{"formula": "gaseous MnMe(CO)3⁺", "case": "sextet, cation of: tricarbonyl(methyl)manganese", "xc": "ωB97M-V//ωB97X-D3(BJ)", "remark": "a ground state's spin is unsure", "electronic spin-state splitting E_quartet − E_sextet [eV]": 0.42}
{"formula": "Ir on Ta's site in amorphous Ru50Ta50", "case": "mean over sites", "xc": "PBEsol on r²SCAN geometries", "remark": "not checked against measurements; a learned potential made the glass; only 2 sites gave a value; sites were chosen for an easy hop of the host's atom", "vacancy exchange barrier with a neighboring Ta vacancy [eV]": 1.63}
{"formula": "Y in place of Hf at the 180° domain wall on (010) in polar orthorhombic (Pca21) Hf0.5Zr0.5O2", "case": "with the tetragonal pattern reversed and the polar layers in register, which is locally Pbca, cations ordered in planes that alternate along c, at +1% biaxial strain across the polar axis, charge -1, defect at (0, 0, 0) of the non-polar parent's cell, one defect per 53 Å² of wall, wall moving with oxygen crossing the cation plane", "xc": "LDA on r²SCAN+rVV10 geometries", "remark": "not checked against measurements", "domain-wall motion barrier without the defect, for the same wall area [eV]": 0.783}
{"formula": "gas-phase reaction MoOF4 + cyclo[CH2SiH2CH2SiH2] → MoO(CH2SiH2CH2SiH2F)F3", "case": "second reactant: a molecular model of a carbosilane ring of two Si; surface modeled: a low-k organosilicate", "xc": "transition-state theory with Eckart tunneling on r²SCAN-D4//ωB97X-D3(BJ) (ωB97X-V for some structures)", "remark": "not checked against measurements", "log10(k_∞/cm³ molecule⁻¹ s⁻¹) at 100 °C": -27.4, "log10(k_∞/cm³ molecule⁻¹ s⁻¹) at 200 °C": -24.7, "log10(k_∞/cm³ molecule⁻¹ s⁻¹) at 300 °C": -22.8, "log10(k_∞/cm³ molecule⁻¹ s⁻¹) at 400 °C": -21.5}